Calculated properties

Crystal; Symmetry; Theory; ΔHf [eV/atom]
Ca1 Mg2 N1 P1; P4/mmm, No. 123; DFT-HSE06; -0.87